| compound | symmetry | method | result |
|---|---|---|---|
| TiSn₂O₄ | #135 | r2SCAN+U | free path beyond which half of the heat is carried at 300 K by the Boltzmann equation in r2SCAN+U 37.6 nm; mean lattice thermal conductivity with one isotope of each element at 300 K by the Boltzmann equation in r2SCAN+U 4.35 W/(m K); share of the heat-carrying phonons' scattering that is by four-phonon collisions at 300 K by the Boltzmann equation in r2SCAN+U 10.0 % |
| delafossite CuFeO₂ | #166 | r2SCAN+U | free path beyond which half of the heat is carried at 300 K by the Boltzmann equation in r2SCAN+U 84.2 nm; share of the heat-carrying phonons' scattering that is by four-phonon collisions at 300 K by the Boltzmann equation in r2SCAN+U 17.6 %; share of the lattice thermal conductivity in r2SCAN+U at 300 K that is left in grains of 50 nm 41.6 % |
| O'3-NaNiO2 | C2/m | r2SCAN+U | free path beyond which half of the heat is carried at 300 K by the Boltzmann equation in r2SCAN+U 18.6 nm; share of the heat-carrying phonons' scattering that is by four-phonon collisions at 300 K by the Boltzmann equation in r2SCAN+U 8.0 % |
| Fe₂Ga₂Sb₂O₉ | #55 | r2SCAN+U | free path beyond which half of the heat is carried at 300 K by the Boltzmann equation in r2SCAN+U 83.8 nm; share of the heat-carrying phonons' scattering that is by four-phonon collisions at 300 K by the Boltzmann equation in r2SCAN+U 20.8 % |
| orthorhombic FeGaO3 | Pna21 | r2SCAN+U | free path beyond which half of the heat is carried at 300 K by the Boltzmann equation in r2SCAN+U 34.1 nm; share of the heat-carrying phonons' scattering that is by four-phonon collisions at 300 K by the Boltzmann equation in r2SCAN+U 9.2 % |
| Ca2V3O8 | C2/m | r2SCAN+U | free path beyond which half of the heat is carried at 300 K by the Boltzmann equation in r2SCAN+U 31.5 nm; share of the heat-carrying phonons' scattering that is by four-phonon collisions at 300 K by the Boltzmann equation in r2SCAN+U 4.9 % |
| orthorhombic ErMnO₃ | - | r2SCAN+U | free path beyond which half of the heat is carried at 300 K by the Boltzmann equation in r2SCAN+U 27.6 nm; share of the heat-carrying phonons' scattering that is by four-phonon collisions at 300 K by the Boltzmann equation in r2SCAN+U 7.7 % |
| MgMnO₄ | #63 | r2SCAN+U | free path beyond which half of the heat is carried at 300 K by the Boltzmann equation in r2SCAN+U 17.5 nm; share of the heat-carrying phonons' scattering that is by four-phonon collisions at 300 K by the Boltzmann equation in r2SCAN+U 9.0 % |
| AlCrO₃ | #15 | r2SCAN+U | free path beyond which half of the heat is carried at 300 K by the Boltzmann equation in r2SCAN+U 131.2 nm; share of the heat-carrying phonons' scattering that is by four-phonon collisions at 300 K by the Boltzmann equation in r2SCAN+U 2.9 % |
| LiV4O5F7 | P1 | r2SCAN+U | free path beyond which half of the heat is carried at 300 K by the Boltzmann equation in r2SCAN+U 20.0 nm; share of the heat-carrying phonons' scattering that is by four-phonon collisions at 300 K by the Boltzmann equation in r2SCAN+U 5.7 % |
| MnTaO₄ | #2 | r2SCAN+U | free path beyond which half of the heat is carried at 300 K by the Boltzmann equation in r2SCAN+U 48.2 nm; share of the heat-carrying phonons' scattering that is by four-phonon collisions at 300 K by the Boltzmann equation in r2SCAN+U 4.3 % |
| Mn₅O₈ | #12 | r2SCAN+U | free path beyond which half of the heat is carried at 300 K by the Boltzmann equation in r2SCAN+U 50.8 nm; share of the heat-carrying phonons' scattering that is by four-phonon collisions at 300 K by the Boltzmann equation in r2SCAN+U 4.9 %; rise in the lattice thermal conductivity in r2SCAN+U at 300 K with one isotope of each element 0.1 % |